Computed values

Q: What does SG4 give for Li2Al2SeS3 [Fmm2] (P1 order with 67% unlike pairs) (remark: doubtful: it includes the strain energy of another functional's geometry)?
A: The total energy with respect to the C2-ordered phase is 20.48 meV/atom.

Task: estimate the r²SCAN result for Al5Ni3 [C2/m, No. 12].
Answer: atomic volume 12.9 Å3/atom